Calculations on a stack of MoSe2, WSe2 and MoSe2 (bottom to top) in AbA BcB CaC stacking (sites lettered from the bottom, anions in capitals, strained to a common lattice) with rev-vdW-DF2 (remark: not checked against measurements; sensitive to the choice of valence shells) yield a layer-layer binding energy per vdW interface of 22.44 meV/Å^2.

Calculations on a 0°-aligned MoS<sub>2</sub> bilayer undergoing interlayer slip from AbA-BcB to AbA-CaC stacking (biaxial strain of +4%, stacking sequence read from the bottom up, capital letters denote anions) with optB86b-vdW (remark: not checked against measurements; this method probably binds layers somewhat too strongly) yield an interlayer binding energy E<sub>b</sub> of 24.60 meV/Å^2, a potential energy barrier for sliding one layer over the other of 18.04 meV per unit cell and an energy barrier per unit area for interlayer sliding of 1.927 meV/Å^2.

Calculations on WSe<sub>2</sub> 5-layer stack, stacking order AbA CaC AbA CaC AcA (bottom to top) (registry given bottom first, anions in caps) with rev-vdW-DF2 (remark: not checked against measurements; sensitive to the choice of valence shells) yield a layer-layer binding energy per vdW interface of 22.63 meV/Å^2.

Calculations on a parallel bilayer of GaSe-type InS sliding from AbbA BccB to AbbA CaaC stacking (sites lettered from the bottom, anions in capitals) with LDA (remark: not checked against measurements; the LDA lacks long-range dispersion) yield an interlayer binding energy E<sub>b</sub> of 9.71 meV/Å^2.